Q: What does LC-ωPBE-D3(BJ)/SMD//B3LYP-D4 give for aq. HO2⁻ oxidation of GeH(SiH3)(OH)-SiH3 (Ge-Si bond, cluster model for SiGe) (microsolvated by 3 additional H2O, c(etchant) = 1 mol/L, oxidation in multiple steps) (remark: this method missed its lab check; the vibrations don't confirm a saddle)?
A: The Gibbs energy of the first transition state relative to the separated reactants (Si-O forms, 25 °C) is 28.2 kJ/mol.

Q: What does optB88-vdW//rev-vdW-DF2 give for the loss of one O atom from adsorbed HCOO to the Cu(111) surface, leaving HCO* and O* (remark: not checked against measurements)?
A: The reaction energy (each species adsorbed separately) is 1.80 eV.